We ran r2SCAN on Hf₂S₃ (space group C2/m) and found that its average 700–1350 nm optical absorption per particle volume for a small spherical nanoparticle in water is 9.0 μm² per μm³ and its average 400–700 nm optical absorption per particle volume for a small spherical nanoparticle in water is 29.2 μm² per μm³. When Ir₃Pd₃Pt₄H₂ (space group P-4m2) is calculated with r2SCAN, the average 700–1350 nm optical absorption per particle volume for a small spherical nanoparticle in water is 1.8 μm² per μm³ and the average 400–700 nm optical absorption per particle volume for a small spherical nanoparticle in water is 11.1 μm² per μm³. We ran r2SCAN on YRu₂Ge₂ (space group I4/mmm) and found that its average 700–1350 nm optical absorption per particle volume for a small spherical nanoparticle in water is 8.2 μm² per μm³ and its average 400–700 nm optical absorption per particle volume for a small spherical nanoparticle in water is 16.5 μm² per μm³. We ran r2SCAN on CaNiIn₄ (space group Cmcm) and found that its average 700–1350 nm optical absorption per particle volume for a small spherical nanoparticle in water is 3.9 μm² per μm³ and its average 400–700 nm optical absorption per particle volume for a small spherical nanoparticle in water is 14.2 μm² per μm³.